| compound | system | functional | remark | surface energy [J/m2] | lab value |
|---|---|---|---|---|---|
| Pt | (001)-oriented surface, film thickness 9.8 Å | HSE06 | doubtful: it includes the strain energy of another functional's geometry | 1.96 | Pt (Fm-3m): mean surface energy = 2.28 J/m² (solid at melting point) |